Simulation summary

Task: estimate the DFT (r2SCAN) result for Co6Ga6Mg (Immm).
Answer: volume 13 Å^3/atom

Task: estimate the DFT (r2SCAN) result for Y3FeAl3Si2 (P-62m).
Answer: volume 19 Å^3/atom

Task: estimate the DFT (r2SCAN) result for BaN2Ta (Cmce).
Answer: volume 19 Å^3/atom

Q: What does DFT (r2SCAN) give for BNb3P (Cmcm)?
A: The volume is 15 Å^3/atom.

Q: What does r2SCAN+rVV10 give for germanium monoxide (Imm2)?
A: The volume is 20 Å^3/atom.

Task: estimate the r2SCAN+U result for CaMnO8P2 (P-3).
Answer: volume 11 Å^3/atom

Q: What does DFT (r2SCAN) give for Ag3Pt2Sc4 (P-3m1)?
A: The volume is 19 Å^3/atom.

Q: What does DFT (r2SCAN) give for As3Mo3Sr2 (P-6m2)?
A: The volume is 23 Å^3/atom.

Q: What does DFT (r2SCAN) give for BiCaIn2O6 (R3)?
A: The volume is 14 Å^3/atom.

Q: What does DFT (r2SCAN) give for GeRh2Zn2 (P4/mbm)?
A: The volume is 15 Å^3/atom.

Q: What does r2SCAN+rVV10 give for CdGaInSe3Te (P1)?
A: The volume is 29 Å^3/atom.

Q: What does DFT (r2SCAN) give for La2NiP4Pt3 (P-4m2)?
A: The volume is 18 Å^3/atom.

Task: estimate the DFT (r2SCAN) result for Ag4Ga (Fdd2).
Answer: volume 17 Å^3/atom

Task: estimate the DFT (r2SCAN) result for Ba4O12Pd3Tb (C2/m).
Answer: volume 15 Å^3/atom

Q: What does DFT (r2SCAN) give for AgCoSn4 (C2/c)?
A: The volume is 23 Å^3/atom.

Task: estimate the DFT (r2SCAN) result for BaCa2Ag2 (P21/m).
Answer: volume 34 Å^3/atom

Task: estimate the r2SCAN+rVV10 result for Ca2IOs2 (P6_3/mmc).
Answer: volume 26 Å^3/atom

Q: What does DFT (r2SCAN) give for Cs2Ni2PaS4 (C2/m)?
A: The volume is 24 Å^3/atom.

Q: What does DFT (r2SCAN) give for Cu2CoGeSe4 (I-4)?
A: The volume is 21 Å^3/atom.

Q: What does DFT (r2SCAN) give for Mg2NiSr (Cmcm)?
A: The volume is 24 Å^3/atom.

Q: What does r2SCAN+rVV10 give for DyNa3Te6Tm2 (C2/m)?
A: The volume is 30 Å^3/atom.

Q: What does r2SCAN+rVV10 give for CaCs2I5Li (Cmc2_1)?
A: The volume is 43 Å^3/atom.

Q: What does DFT (r2SCAN) give for HfMnSi2 (Pbam)?
A: The volume is 14 Å^3/atom.

Q: What does DFT (r2SCAN) give for Ga3Nb12Ni (Pmmm)?
A: The volume is 17 Å^3/atom.

Task: estimate the DFT (r2SCAN) result for Ac2CuIrO8 (P-1).
Answer: volume 16 Å^3/atom

Q: What does r2SCAN+U give for Fe10O27Sr10 (Pmm2)?
A: The volume is 12 Å^3/atom.

Q: What does DFT (r2SCAN) give for FeRhZr4 (P4/mcc)?
A: The volume is 19 Å^3/atom.

Task: estimate the DFT (r2SCAN) result for B4F2HgO6 (P-1).
Answer: volume 11 Å^3/atom

Task: estimate the DFT (r2SCAN) result for NpO9Rb3U2 (P-3m1).
Answer: volume 16 Å^3/atom

Task: estimate the DFT (r2SCAN) result for Ti2ZnZr (P4/mmm).
Answer: volume 18 Å^3/atom

Q: What does DFT (r2SCAN) give for Ag9Al2Ga (P4/mmm)?
A: The volume is 17 Å^3/atom.

Q: What does DFT (r2SCAN) give for AuFeTi2 (P4/mmm)?
A: The volume is 15 Å^3/atom.